DFT results

bare (001) face of TiSi2 in the C54 structure (Strukturbericht notation), MoO2Cl2 adsorbed on a full inhibitor layer of (dimethylamino)trimethylsilane (bound by SiMe3(NMe2) → SiC3H9* + C2H6N*; 1.3 per nm²), lateral cell area 1.57 nm², under 10 Pa of gas; transition-state theory on r2SCAN+rVV10 (remark: not checked against measurements; the slab has a lower form; with estimated vibrations); log10 θ_mol,eq (fractional, non-reactive) at 400 °C: 0.0
amorphous multicomponent oxide with In, Ga and Zn cations in a mole ratio of 4:2:3, In atom (neighbours O at 2.06, 2.06, 2.12, 2.19 and 2.22 Å; nearest metal Zn at 3.00 Å; 2.7 Å from the defect) at interstitial H (charge +1; as a hydroxyl; nearest metals In at 2.6 Å, In at 2.7 Å, Zn at 2.9 Å, In at 3.2 Å and In at 3.3 Å); r2SCAN ΔSCF (remark: not checked against measurements; a learned potential made the glass; without the cell's charged background, about 0.2 eV higher per unit of positive charge); In 3d chemical shift in binding energy, referenced to the average of all In sites in the defect-free film: 0.38 eV